{"compound": "α-gallium(III) nitride", "system": "B_N", "method": "HSE06", "distance from the B atom to its nearest neighbour, N (charge +4) [Å]": 1.49, "displacement of the B atom from the lattice site (charge +4) [Å]": 3.06, "distance from the B atom to its nearest neighbour, Ga (charge 0) [Å]": 2.02, "displacement of the B atom from the lattice site (charge 0) [Å]": 0.06, "distance from the B atom to its nearest neighbour, Ga (charge -1) [Å]": 1.97, "displacement of the B atom from the lattice site (charge -1) [Å]": 0.05}
{"compound": "alpha-silicon nitride", "system": "B_Si, 6c Wyckoff site, 4 N neighbors, mean distance 1.73 Å", "method": "HSE06", "distance from the B atom to its nearest neighbour, N (charge 0) [Å]": 1.58, "displacement of the B atom from the lattice site (charge 0) [Å]": 0.08}